DFT results

Within r2SCAN+rVV10, Mg substituting for Bi in Ba2BiTaO6 (R-3) (1 in 4) (remark: doubtful) is found to have a net spin moment of the cell of 0.343 μB and a largest spin moment on one atom of 0.018 μB.
The neutral hydrogen vacancy (V_H) (site 1 of 2) in monoclinic CaH4SeO6 (C2/c, No. 15) (24-site supercell) was studied in GAM, where its net spin moment of the cell equals 0.999 μB and its largest spin moment on one atom equals 0.713 μB.
Within HSE06, Nb substituting for Zr in cubic BaZrO3 (Pm-3m) (1 in 8) (remark: doubtful) is found to have a net spin moment of the cell of 0.500 μB and a largest spin moment on one atom of 0.245 μB.
A titanium atom occupying a scandium lattice site (Ti_Sc) (site 2 of 2) in rhombohedral Ba3Sc4O9 (R-3m, No. 166) (sublattice concentration 1/12) was studied in PBEsol, where its net spin moment of the cell equals 1 μB and its largest spin moment on one atom equals 0.409 μB.
Within PBEsol, Bi substituting for Li in ferroelectric LiNbO3 (R3c) (1 in 8) (remark: doubtful: the moment doesn't fit the electron count, so bands are partly filled on this k-mesh) is found to have a net spin moment of the cell of 0.666 μB and a largest spin moment on one atom of 0.061 μB.
Ge substituting for Mo in La2MoO6 (I41/acd) (1 in 4) was studied in PBEsol+U, where its net spin moment of the cell equals 2 μB and its largest spin moment on one atom equals 0.356 μB.
Within LDA+U, a ruthenium atom occupying a germanium lattice site (Ru_Ge) in post-perovskite MgGeO3 (sublattice concentration 1/6) is found to have a net spin moment of the cell of 1.999 μB.
The neutral fluorine vacancy (V_F) in rhombohedral ScF3 (R-3c, No. 167) (32-site supercell) was studied in r2SCAN, where its net spin moment of the cell equals 1 μB and its largest spin moment on one atom equals 0.210 μB.
A copper atom occupying a mercury lattice site (Cu_Hg) in monoclinic Hg2ZnS3 (C2, No. 5) (sublattice concentration 1/8) was studied in MS-B86bl, where its net spin moment of the cell equals 0.999 μB and its largest spin moment on one atom equals 0.380 μB.
Within r2SCAN, a potassium atom occupying a lanthanum lattice site (K_La) in rhombohedral LaGaO3 (R-3c, No. 167) (sublattice concentration 1/8) is found to have a net spin moment of the cell of 2 μB and a largest spin moment on one atom of 0.164 μB.
Within r2SCAN, a fluorine atom occupying an oxygen lattice site (F_O) (14-fold site) in orthorhombic La3SiN3O2 (Fmm2, No. 42) (sublattice concentration 1/8) (remark: doubtful) is found to have a net spin moment of the cell of 0.386 μB and a largest spin moment on one atom of 0.025 μB.
Within DD-RSH-CAM, an iron atom occupying a tungsten lattice site (Fe_W) in tetragonal WO3 (P4/nmm, No. 129) (dopant: Fe, 25%) is found to have a net spin moment of the cell of 4 μB and a largest spin moment on one atom of 1.366 μB.